Fe2H13LiMg4 (space group P6_3/mmc) / r2SCAN shifted to the HSE06 gap / real part of the refractive index at 589 nm with the electric field perpendicular to c: 2.03 / refractive index for 589 nm light polarised parallel to the c-axis: 1.97
Na2BiPuO6 (space group R3) / r2SCAN shifted to the HSE06 gap / real part of the refractive index at 589 nm with the electric field perpendicular to c: 3.45 / refractive index for 589 nm light polarised parallel to the c-axis: 3.02
C5H5NO3S (space group P2_1/c) / r2SCAN+rVV10 shifted to the HSE06 gap / refractive index nb at 589 nm: 1.66 / refractive index at 589 nm for light polarized at 6° to a: 1.81 / refractive index at 589 nm for light polarized nearly perpendicular to the ab plane: 1.92
Br6MnTl (space group C2/m) / r2SCAN+U+rVV10 shifted to the HSE06 gap / refractive index nb at 589 nm: 1.87 / refractive index at 589 nm for light polarized at 51° to a: 2.89 / n at 589 nm along the indicatrix axis 32° from the crystallographic c axis: 2.98
Cl6MnTiTl (space group Cc) / r2SCAN+U+rVV10 shifted to the HSE06 gap / refractive index nb at 589 nm: 1.90 / refractive index at 589 nm for light polarized at 16° to a: 1.90 / n at 589 nm along the indicatrix axis 16° from the crystallographic c axis: 1.92
Ba2KLaS4 (space group P2/m) / r2SCAN+rVV10 shifted to the HSE06 gap / n at 589 nm along the indicatrix axis 42° from the crystallographic c axis: 2.24 / refractive index nb at 589 nm: 2.27 / refractive index at 589 nm for light polarized at 23° to a: 2.35
BaLaSb2Se6 (space group P2_1/c) / r2SCAN+rVV10 shifted to the HSE06 gap / refractive index nb at 589 nm: 3.52 / n at 589 nm along the indicatrix axis 36° from the crystallographic c axis: 4.01 / refractive index at 589 nm for light polarized at 39° to a: 4.64
BrCe3O4 (space group Cmcm) / r2SCAN+U shifted to the HSE06 gap / refractive index for 589 nm light polarised parallel to the a-axis: 1.97 / refractive index nb at 589 nm: 1.96 / refractive index for 589 nm light polarised parallel to the c-axis: 1.97
hafnium molybdate (space group P-3m1) / r2SCAN+rVV10 shifted to the HSE06 gap / real part of the refractive index at 589 nm with the electric field perpendicular to c: 2.06 / refractive index for 589 nm light polarised parallel to the c-axis: 2.11
AsSeTe (space group C2/m) / r2SCAN+rVV10 shifted to the HSE06 gap / refractive index at 589 nm for light polarized at 25° to a: 3.62 / refractive index nb at 589 nm: 5.17 / n at 589 nm along the indicatrix axis 41° from the crystallographic c axis: 5.42
ZnNiVO4 (space group Imma) / r2SCAN+U shifted to the HSE06 gap / refractive index for 589 nm light polarised parallel to the a-axis: 2.18 / refractive index nb at 589 nm: 2.28 / refractive index for 589 nm light polarised parallel to the c-axis: 2.54
BrClIOTa (space group C2/m) / r2SCAN+rVV10 shifted to the HSE06 gap / n at 589 nm along the indicatrix axis 10° from the crystallographic c axis: 2.30 / refractive index nb at 589 nm: 2.48 / n(589 nm) nearly ⊥ bc: 2.89